{"formula": "Hf0.5Zr0.5O2 in the tetragonal P42/nmc structure with Er replacing 12.5% of the cations, charge-balanced by vacancies on 3.12% of the O sites", "case": "cell and ions relaxed to zero stress, single Hf14Zr14Er4O62 SQS cell", "xc": "r²SCAN+rVV10", "effective CN of Er": 7.5, "mean bond length around Er [Å]": 2.305, "effective CN of Hf": 6.7, "mean bond length around Hf [Å]": 2.138, "effective CN of Zr": 6.9, "mean bond length around Zr [Å]": 2.158}
{"formula": "vacancy-compensated Er-doped ZrO2 (monoclinic, P21/c) with 12.5% Er on cation sites and 3.12% vacancies on O sites", "case": "cell and ions relaxed to zero stress, single Zr28Er4O62 SQS cell", "xc": "r²SCAN+rVV10", "effective CN of Er": 6.6, "mean bond length around Er [Å]": 2.269, "effective CN of Zr": 6.5, "mean bond length around Zr [Å]": 2.135, "effective CN of O": 3.4, "mean bond length around O [Å]": 2.147}
{"formula": "Pca2₁ Hf0.5Zr0.5O2 with 6.25% Er on cation sites, compensated by vacancies on 1.56% of O sites", "case": "(001) layer biaxially strained by +2%, one Hf15Zr15Er2O63 quasirandom cell, no configurational averaging", "xc": "r²SCAN+rVV10", "effective CN of Er": 6.3, "mean bond length around Er [Å]": 2.266, "effective CN of Hf": 6.6, "mean bond length around Hf [Å]": 2.143, "effective CN of Zr": 6.5, "mean bond length around Zr [Å]": 2.152}
{"formula": "anatase TiO2 with 1 Er for Ti and 1 F for O in 8 formula units", "case": "lowest arrangement found, stress-free, space group Cmm2", "xc": "r²SCAN+rVV10", "remark": "not checked against measurements", "effective coordination number (ECN) of erbium": 5.8, "maximum Er displacement from the ideal position [Å]": 0.02, "maximum O displacement from the ideal position [Å]": 0.37, "maximum F displacement from the ideal position [Å]": 0.63}